Within PBEsol, Zn_Ni in ScTiIrNi [F-43m] (1/8 substitution) is found to have a mean density of states in a window of roughly ±0.4 eV centred on EF of 0.879 states/eV per atom.
V_Ru^0 (next to 3 Al, 4 Nb and 1 Ti) in TiNb2Ru4Al [R-3m] (supercell of 32 atoms) was studied in HSE06, where its mean density of states in a window of roughly ±0.4 eV centred on EF equals 0.217 states/eV per atom.
Within AM05, In substituting for Mg in Ba2Mg3Zn [R-3m] (1 in 12) is found to have a mean density of states in a window of roughly ±0.4 eV centred on EF of 0.838 states/eV per atom.
V_V^0 in VB3 [C2/m] (supercell of 24 atoms) was studied in vdW-DF3-opt1, where its mean density of states in a window of roughly ±0.4 eV centred on EF equals 0.238 states/eV per atom.
Pd3Nb6S16Br2 [P1] (far pair) was studied in r2SCAN, where its mean density of states in a window of roughly ±0.4 eV centred on EF equals 0.214 states/eV per atom.
Na_Ge in MnCo2Ge [Fm-3m] (12.5% Na-doped) was studied in PBEsol, where its mean density of states in a window of roughly ±0.4 eV centred on EF equals 0.460 states/eV per atom, its spin polarization near the Fermi level equals 67.21 %, its total magnetic moment per cell equals 37.02 μB and its maximum site-projected spin moment equals 2.952 μB.
V_Te^0 (site 1 of 5) in PtSeTe [P3m1] (supercell of 45 atoms) was studied in r2SCAN, where its mean density of states in a window of roughly ±0.4 eV centred on EF equals 0.329 states/eV per atom.
Within r2SCAN, V_Pd^0 (site 1 of 3) in CaPd6Cu6 [C2/m] (supercell of 26 atoms) is found to have a mean density of states in a window of roughly ±0.4 eV centred on EF of 0.339 states/eV per atom.